DFT results

surface reaction N2O_ads → N2_ads + O_ads on Mo(110) with 2.7 × 10¹⁴ cm⁻² of preadsorbed CH2CHCH2, cell cross-section 1.12 nm^2 | rev-vdW-DF2 (remark: this method missed its lab check on clean surfaces' barriers) | activation barrier for the back reaction starting from separately adsorbed products: 3.05 eV | transition-state energy relative to the gas-phase reactant: -3.17 eV